According to r²SCAN+DMFT at 600 K with a fixed double counting, GaMn6TmGe5 in Cmm2, #35 has a relative resistivity variation (assumed scattering rate 1/τ → 0.1/τ) of 1 %, a thermoelectric power factor S²σ of the paramagnetic phase at 600 K from DMFT of 0.1 μW/(cm K²) and an electronic thermal conductivity κ_e in the paramagnetic state at 600 K from DMFT of 6.6 W m-1 K-1. At the r²SCAN+DMFT at 600 K with a fixed double counting level, Fe3GeTe2 in P63/mmc, #194 (double counting: fixed, bands: r2scan, kelvin: 600) shows a relative resistivity variation (assumed scattering rate 1/τ → 0.1/τ) of 6 % and an electronic thermal conductivity κ_e in the paramagnetic state at 600 K from DMFT of 5.5 W m-1 K-1. According to r²SCAN+DMFT at 600 K with a fixed double counting, Fe3CrSi4 in P21, #4 has a relative resistivity variation (assumed scattering rate 1/τ → 0.1/τ) of 33 % and an electronic thermal conductivity κ_e in the paramagnetic state at 600 K from DMFT of 5.2 W m-1 K-1. At the r²SCAN+DMFT at 600 K with a fixed double counting level, SnCo4MnZr2Sb2 in P3m1, #156 (double counting: fixed, bands: r2scan, kelvin: 600) shows a relative resistivity variation (assumed scattering rate 1/τ → 0.1/τ) of 5 %, a thermoelectric power factor S²σ of the paramagnetic phase at 600 K from DMFT of 1.9 μW/(cm K²) and an electronic thermal conductivity κ_e in the paramagnetic state at 600 K from DMFT of 2.9 W m-1 K-1. At the r²SCAN+DMFT at 600 K with a fixed double counting level, Pt4Co5 in I4/mmm, #139 shows a relative resistivity variation (assumed scattering rate 1/τ → 0.1/τ) of 31 % and an electronic thermal conductivity κ_e in the paramagnetic state at 600 K from DMFT of 44.4 W m-1 K-1. According to r²SCAN+DMFT at 600 K with a fixed double counting, Tb2Fe17C in C2/m has a relative resistivity variation (assumed scattering rate 1/τ → 0.1/τ) of 5 % and an electronic thermal conductivity κ_e in the paramagnetic state at 600 K from DMFT of 13.7 W m-1 K-1. At the r²SCAN+DMFT at 600 K with a fixed double counting level, Fe4Te5 in P2/c, #13 (double counting: fixed, bands: r2scan, kelvin: 600) shows a relative resistivity variation (assumed scattering rate 1/τ → 0.1/τ) of 1 %, a thermoelectric power factor S²σ of the paramagnetic phase at 600 K from DMFT of 1.0 μW/(cm K²) and an electronic thermal conductivity κ_e in the paramagnetic state at 600 K from DMFT of 3.4 W m-1 K-1. At the r²SCAN+DMFT at 600 K with a fixed double counting level, NiCo2MnV2Sb3 in Imm2, #44 (double counting: fixed, bands: r2scan, kelvin: 600) shows a relative resistivity variation (assumed scattering rate 1/τ → 0.1/τ) of 37 %, a thermoelectric power factor S²σ of the paramagnetic phase at 600 K from DMFT of 31.6 μW/(cm K²) and an electronic thermal conductivity κ_e in the paramagnetic state at 600 K from DMFT of 1.8 W m-1 K-1.